Simulation summary

B2 MgSc (No. 221), Mg-site Cu, 1 out of 16; PET-MAD-S 1.6 (machine-learned potential); substitution energy: -0.2 eV
beta-Si3N4, (0001) surface plane, 7.3-Å-thick slab; r²SCAN; conduction band minimum below the vacuum level: 3.7 eV [lab value: Si3N4 (amorphous): electron affinity = 2 eV]